DFT results

compound  space group  system  method  remark  result
cleavage of SiH$_{2}$Cl$_{2}$* into SiH$_{2}$Cl* and Cl* on NiSi(111) with Ni/Si termination and 1.9 preadsorbed Cp per nm²  -  slab cell with a surface area of 1.54 nm²  rev-vdW-DF2  this method missed its lab check on clean surfaces' barriers; getting through the layer probably has a higher barrier; only an estimate, as no saddle converged  reverse activation energy relative to the separately adsorbed products 1.52 eV; E$_{TS}$ − E(gas-phase reactant) -0.42 eV
monoclinic (P21/c) Hf0.5Zr0.5O2 with Ba on 3.12% of the cation sites and compensating vacancies on 1.56% of the O sites  -  clamped to the polar phase's (111) plane at -1% biaxial strain, in its own lowest orientation, one quasi-random Zr16Hf15BaO63 cell  GGA-PBEsol  not checked against measurements; the monoclinic phase is strongly distorted  relative energy with respect to the ferroelectric Pca2_1 film 31.4 meV per formula unit
amorphous InGaZnO_x (In/Ga/Zn molar ratio 1/1/2)  -  Zn atom (bonded to 4 O; 3.99 Å from the defect) (the higher in coupling of 2 such) at interstitial H (charge -1; as H on metal; nearest metals Ga at 1.6 Å, In at 2.2 Å, Zn at 2.6 Å, Zn at 2.7 Å and Ga at 3.6 Å)  r²SCAN  such values missed their lab check; a learned potential made the glass; usually not the lowest form at this charge; includes a lasting rearrangement of the glass; the sign means little, as η is near 1  ⁶⁷Zn NMR quadrupolar coupling parameter C_Q -15.5 MHz; η$_{Q}$ 0.91
4H-SiC(0001) with each top Si singly capped by H, 9.2 H per nm² of which are replaced by Cl  -  reaction H(surface) + HCl(g) → Cl(surface) + H2(g), 0.98 nm² slab cell  RPBE//r2SCAN+rVV10  r2SCAN+rVV10 missed its lab check on metals; a rebuilt layer, which a real surface needn't reach; on the hexagonally stacked one of this polytype's two terraces  mean ΔE$_{rxn}$ from zero up to this coverage -0.23 eV; ΔE$_{r}$ averaged over the coverage interval starting at 6.1 nm⁻² and ending at this coverage 0.23 eV
a-In-Zn-O (cation ratio In:Zn = 2:1)  -  O atom (bonded to 2 In and 1 Zn at 1.94 to 2.15 Å), defect-free, melt-quenched sample 3  HSE06 on r2SCAN geometries  such values missed their lab check; a learned potential made the glass  C_Q (e²qQ/h) of ¹⁷O 4.26 MHz
SiHCl$_{3}$* → SiHCl$_{2}$* + Cl* on the Si-terminated NbSi$_{2}$(10-12) surface with 7.8 CH$_{3}$/nm² preadsorbed  -  slab cell with a surface area of 1.53 nm²  harmonic transition-state theory on rev-vdW-DF2  this method missed its lab check on clean surfaces' barriers; the surface itself rearranges; the barrier may be too high, as the path starts above the reactants' lowest state; the layer rearranges into a higher form than its reference, and a lower one may exist; may include a further rebuilding of the surface; the barrier may be too low, as DFT didn't follow the whole path  log₁₀ of the forward rate constant k$_{f}$ (s⁻¹) at 200 °C -13.1; log₁₀ of the forward rate constant k$_{f}$ (s⁻¹) at 300 °C -8.6; log₁₀ of the forward rate constant k$_{f}$ (s⁻¹) at 400 °C -5.4; log10 of the reverse rate constant in s⁻¹ at 300 °C, per site at unit coverages -10.2
hexagonal lanthanum oxide  -  Sb replacing La (Sb$_{La}$), μ$_{tot}$(q = 0) = 0 μB, μ$_{tot}$(q = -1) = 1 μB  r²SCAN  one charge is never the lowest (negative U); this method missed its lab check  acceptor level (-/0) above E$_{v}$ 3.89 eV; acceptor level (-/0) below E$_{c}$ 0.34 eV
(100) surface of Si$_{0.5}$Ge$_{0.5}$ whose dimers each carry OH on silicon and H on germanium, on alternate sides of the row  -  etch step (*GeH)(*Si)2Si(OH) + HF(g) + HF(g) → (*GeH)(*Si)SiF(OH) + *SiH + HF(g) (HF breaking the Si-Si back bond, with a second HF as the proton's relay), reactant geometry at Si: r(Si–O) = 1.66, r(Si–Si) = 2.35 and 2.36, r(Si–Ge) = 2.47 Å, scissile bond 2.35 Å, A$_{cell}$ = 1.22 nm²  r2SCAN+rVV10  one random arrangement of the alloy  final-state length of the newly formed Si–F bond 1.61 Å; final-state length of the newly formed Si–H bond 1.48 Å
bare Ru(0001)  -  band of the rock of CH2 bonded to C and three Ru (one mode per cell) at the reacting site after the step ZnEt2 → ZnEt* + Et*, 1.0 nm² cell  rev-vdW-DF2  not checked against measurements; the product may have lower forms  integrated IR absorption intensity per cell, polarised along the surface normal 0.0 km/mol
GeSe$_{2}$ in non-crystalline form  -  reaction Ge-Se + HF → Ge-F + H-Se of one molecule with one Ge-Se bond, representative scissile bond of 2.37 Å, attacked Ge center 4-fold coordinated by Se, departing Se 2-fold by Ge with a bond angle of 98°  r2SCAN+rVV10  not checked against measurements; a learned potential made the glass  energy of the unreacted molecule adjacent to the bond vs. the isolated molecule and guest-free glass -0.45 eV
amorphous InGaZnO_x (In/Ga/Zn molar ratio 10/1/1)  -  In atom (bonded to 6 O at 2.07 to 2.30 Å), defect-free, melt-quenched sample 6  HSE06 on r2SCAN geometries  such values missed their lab check, which had only other elements; a learned potential made the glass  ¹¹⁵In NQCC (C_Q) -235 MHz
polar orthorhombic hafnium oxide  Pca2$_{1}$  Al–Al defect pair (Al$_{Hf}$–Al$_{Hf}$), charge -1, spin 1/2, about C1 symmetry, nucleus: Hf with 7 O at 2.05 to 2.33 Å, 3.48 Å from the atom with the most spin  HSE  this charge is never the stable one; the electron may be partly the host's own  Voronoi spin population of the atom -0.001 electrons; integrated d spin density inside the atomic PAW sphere -0.001 electrons
TaO(OH)$_{2}$-NHTaO(OH)$_{2}$ + H$_{2}$O$_{2}$ reaction (aq, Ta–N cleavage, O–O retained, cluster model of oxidized Ta nitride surface)  -  with 3 extra explicit water molecules and 1 M etchant, route where the new group first attaches to the metal  ωB97M-V/C-PCM//B3LYP-D4  this method missed its lab check; includes the metal's uptake of water; the metal may hold too few waters; forms with a further bridge, which can be much lower, were left out  relative Gibbs energy of the post-reaction complex (25 °C, separated reactants as zero) -241.5 kJ mol⁻¹
the reaction Rh(cod)(Cp)* → Rh(cyclo[CCHCHCHCH])(cod)* + H* on Rh(211) precovered with 7.9 O per nm²  -  1.78 nm² cell, cod: 1,5-cyclooctadiene  RPBE//rev-vdW-DF2  the surface itself rearranges; the layer rearranges into a higher form than its reference, and a lower one may exist  E$_{TS}$ − E(gas-phase reactant) 3.32 eV; ΔE$_{TS}$ relative to the clean surface (gas-phase reference for both) 2.66 eV
(2×1) dimer reconstruction of silicon (100) bearing one chemisorbed hydrogen atom on each dimer atom  -  reaction Si-H* + InMe2(dmp) → Si-InMe(dmp)* + CH4 (ligand exchange on a hydrogen-ended surface; dmp = 3-dimethylaminopropyl), A$_{cell}$ = 1.18 nm²  HSE06-D3(BJ)//r2SCAN+rVV10 with a ωB97M-V cluster correction  not checked against measurements  energy change on reactant adsorption (adsorbed minus separated) -0.64 eV; final-state energy with the by-product desorbed, referenced to the isolated reactants -1.44 eV; ΔE (separated reactants → adsorbed products, before desorption) -1.35 eV
reaction Si2Cl6* → 2 SiCl3* on Co/Si-terminated CoSi(100) precovered with 1.9 (Cp) per nm²  -  slab cell with a surface area of 1.56 nm²  optB88-vdW//rev-vdW-DF2  the same calculation in rev-vdW-DF2 missed its lab check on clean surfaces' barriers; the barrier may be far too high, as the path may not begin at the reactant's lowest pose  barrier height from the adsorbed reactant to the transition state 1.46 eV; E$_{TS}$ − E(gas-phase reactant) -0.60 eV
alpha-alumina  -  Tc replacing Al (Tc$_{Al}$), charge +1, spin 3/2, about C3 symmetry, nucleus: Al with 6 O at 1.82 to 2.01 Å, 2.86 Å from the atom with the most spin, mean of 3 alike  HSE  the isotropic part lacks core polarization  ²⁷Al isotropic hyperfine coupling constant 5.23 MHz; b(²⁷Al) = (A$_{∥}$ − A$_{iso}$)/2 0.85 MHz
wurtzite gallium nitride  -  Sc–B defect pair (Sc$_{Ga}$–B$_{Ga}$), charge +1, Cs symmetry, local vibrational mode: the 7th highest of 8, in a phonon gap  r²SCAN  its lab check passed, but had no case like this  ¹¹B→¹⁰B isotope shift of the harmonic frequency for the defect's B atom 3.7 1/cm; ν$_{harm}$(¹⁵N) − ν$_{harm}$(¹⁴N) for substitution of one N at a distance of 1.49 Å from the defect B -5.2 1/cm
a-Ga-Zn-O (cation ratio Ga:Zn = 1:2)  -  metal with a share of the trapped electrons at an O vacancy (charge 0)  HSE06 on r2SCAN geometries  such values missed their lab check; a learned potential made the glass; some sites include a lasting rearrangement of the glass  mean absolute ⁶⁷Zn NQCC (C_Q) across 24 sites where that atom is Zn 25.5 MHz; smallest absolute ⁶⁷Zn quadrupole coupling constant C_Q among 24 sites occupied by Zn 9.1 MHz; maximum magnitude of the ⁶⁷Zn quadrupolar coupling constant C_Q over 24 sites where that atom is Zn 49.8 MHz; SD (1σ) of abs(C_Q) for ⁶⁷Zn over 24 Zn sites 11.7 MHz; mean magnitude of the nuclear quadrupole coupling constant C_Q of ⁶⁷Zn over the 4 sites bonded to 2 O 45.0 MHz; mean magnitude of the nuclear quadrupole coupling constant C_Q of ⁶⁷Zn over the 19 sites bonded to 3 O 21.3 MHz
cubic ZrC (zirconium carbide)  Fm-3m  migration of the Zr vacancy, host-atom diffusion  PBEsol on r2SCAN geometries  not checked against measurements; a lower resting form isn't counted; activation energies built on it missed their lab check  3D migration barrier 4.62 eV
decomposition of MoO$_{2}$Cl$_{2}$* to MoO$_{2}$Cl* + Cl* over silicon-terminated Mo$_{3}$Si(110) with preadsorbed hydrogen (14.8 atoms/nm²)  -  slab cell with a surface area of 1.35 nm²  harmonic transition-state theory on optB88-vdW//rev-vdW-DF2  the same calculation in rev-vdW-DF2 missed its lab check on clean surfaces' barriers; the layer rearranges into a higher form than its reference, and a lower one may exist; an adsorbed state may be short-lived; may be too fast, as any rise to the separated fragments isn't counted  log₁₀ of the forward rate constant k$_{f}$ (s⁻¹) at 200 °C 7.7; log₁₀ of the forward rate constant k$_{f}$ (s⁻¹) at 300 °C 8.6; log₁₀ of the forward rate constant k$_{f}$ (s⁻¹) at 400 °C 9.3
interstitial hydrogen close to the interface of SiO$_{2}$ with the (1-100) face of 4H-SiC  -  depth of 5.6 Å in amorphous SiO$_{2}$ from interface 2, 1 O neighbor(s) in charge state +1, 1 O neighbor(s) in charge state -1  HISS  one site in one model; one charge is only metastable; includes a wider rearrangement of the stack; its rebonding leaves an atom further out short of a bond; involves a charge that breaks a bond of the interface's own; the H stays a proton, with its electrons on the stack's own atoms; not converged with the cell's size; its depth differs with its charge; the same calculation in HSE06 missed its lab check  ε(0/-1) − E$_{VBM}$, 4H-SiC -0.09 eV
V_O + S near the interface of a-HfO$_{2}$ on a-InGa$_{3}$Zn$_{2}$O$_{8}$  -  a-InGa$_{3}$Zn$_{2}$O$_{8}$ side of interface 1, d = 0.7 Å  r²SCAN  one site in one model; a nearby site is lower; a lower state of another sort isn't counted; a lower structure may be missing; includes a wider rearrangement of the stack; an unsure charge correction; not checked against measurements  ΔE$_{r}$ of passivation with orthorhombic S$_{8}$ as source (ΔE$_{r}$ < 0 exothermic), E$_{F}$ = midgap of a-InGa$_{3}$Zn$_{2}$O$_{8}$ -3.12 eV; E$_{pass}$ for H$_{2}$S passivation with H$_{2}$ evolution, negative if exothermic, E$_{F}$ = midgap of amorphous InGa$_{3}$Zn$_{2}$O$_{8}$ -2.84 eV
amorphous InGaZnO_x (In/Ga/Zn molar ratio 2/3/1)  -  O atom (bonded to 3 In; 2.60 Å from the defect) at interstitial H (charge -1; as a hydroxyl; nearest metals Ga at 2.3 Å, Zn at 2.5 Å, Zn at 2.8 Å, Ga at 2.9 Å and In at 2.9 Å)  HSE06 on r2SCAN geometries  such values missed their lab check; a learned potential made the glass; it may ionize in a larger cell; metals trap two of the electrons, and in HSE06 such forms are almost never as stable as charge +1  C_Q (e²qQ/h) of ¹⁷O 3.99 MHz
tetragonal InAlP$_{2}$  P-4m2  Ag replacing In (Ag$_{In}$)  r²SCAN  this charge state isn't settled  nearest-neighbour distance d$_{NN}$ of Ag (neighbour: P), charge +1 2.48 Å; Δr(Ag) from the lattice site, q = +1 0.02 Å
reaction Co(iPr-dad)2(g) + 2 SiH4(g) → CoSi2(s) + 6 C2H4(g) + 4 HCN(g) + 6 H2(g)  -  iPr-dad: 1,4-diisopropyl-1,4-diazabutadiene  RPBE//rev-vdW-DF2  this method missed its lab check, putting depositions too far uphill  reaction energy (electronic) 6.48 eV; free energy of reaction, ΔG$_{r}$, at 200 °C and a partial pressure of 1 bar for each gas -4.14 eV; free energy of reaction, ΔG$_{r}$, at 300 °C and a partial pressure of 1 bar for each gas -6.06 eV; free energy of reaction, ΔG$_{r}$, at 400 °C and a partial pressure of 1 bar for each gas -7.99 eV
orthorhombic Ni$_{2}$Si (dinickel silicide)  Pnma  Bi diffusion by exchange with a vacancy, from Bi_Ni plus V_Ni, ground-state pair has Bi moved to the Si sublattice, lattice parameters b < a < c  PBEsol on r2SCAN geometries  the same calculation in r2SCAN missed its lab check; an upper bound  activation energy for diffusion with a frozen-in vacancy concentration 0.74 eV
O-deficient antipolar orthorhombic (Pbca) ZrO$_{2}$ with 1.56% of the O sites vacant, uncompensated  -  sharing the in-plane lattice of the polar phase's (001) film at +2% biaxial strain, in the orientation where its own energy is lowest, Zr$_{32}$O$_{63}$ computational cell  HSE06 on r2SCAN+rVV10 geometries  not checked against measurements  relative energy with respect to the ferroelectric Pca2_1 film -9.4 meV per formula unit
MoC  P-6m2  Li migration by the vacancy mechanism, on Mo's site, paired with a vacancy of Mo  optB86b-vdW on r2SCAN geometries  the same calculation in r2SCAN missed its lab check  activation energy for diffusion with a frozen-in vacancy concentration 2.14 eV
reaction RhF5* → RhF4* + F* on Si-terminated MnP-type RhSi(011) (axes b < a < c) precovered with 7.6 F per nm²  -  slab cell with a surface area of 1.58 nm²  harmonic transition-state theory on r2SCAN+rVV10//rev-vdW-DF2  the same calculation in rev-vdW-DF2 missed its lab check on clean surfaces' barriers; the surface itself rearranges; an adsorbed state may be short-lived; the layer rearranges into a higher form than its reference, and a lower one may exist; the search may have missed a lower arrangement of the layer  log10 of the reverse rate constant in s⁻¹ at 300 °C, per site at unit coverages -19.6
the aqueous oxidation of the Ge-Si bond of GeH2F-SiH3 (a cluster model of SiGe) by HO2⁻  -  3 further explicit waters, etchant at 1 mol/L, multistep oxidation  ωB97M-V/SMD//B3LYP-D4  this method missed its lab check  electronic energy of INT1 (adduct) relative to the isolated reactants -40.1 kJ mol⁻¹; electronic energy of the second intermediate relative to the separated reactants (with the bond whole) -67.7 kJ/mol; electronic energy of the third intermediate relative to the separated reactants (with the bond broken and nothing in its place) -68.1 kJ/mol; electronic energy of the fourth transition state relative to the separated reactants (Ge-O forms and O-O breaks) -35.3 kJ/mol; electronic energy of the product complex relative to the isolated reactants -540.3 kJ mol⁻¹
cubic GaSb (gallium antimonide)  F-43m  Zn_Ga at the Sb core of the 30° Shockley partial dislocation, Burgers vector 1/6⟨112⟩, line along ⟨110⟩, glide plane (111), core structure: glide set, with its core atoms paired along the line, one defect per 17.3 Å of line  r²SCAN  this method missed its lab check in Si; includes the potential of a charged line, which depends on the cell  binding energy to the dislocation in charge state -1 (positive = attractive) 0.26 eV